First-principles data

Calculations on the band of the Hf-N stretch of N bonded to two C and Hf (mixed with the N-C stretch of CH3 bonded to N; the lower in wavenumber of 2 such; one mode per cell) at the reacting site before the step O-H* + (O)2Hf(NEtMe)2* → (O)3Hf(NEtMe)* + HNEtMe (earlier: Hf(NEtMe)4 binds at O-H and loses NEtMe as HNEtMe, then the grafted group loses NEtMe as HNEtMe to another O-H) on amorphous SiO2 with a surface OH density of 4.1 nm⁻² (1.5 nm² cell) with rev-vdW-DF2 (remark: such values missed their lab check in r2SCAN+rVV10; one small patch, and a learned potential made the glass) yield a harmonic frequency of 525 1/cm.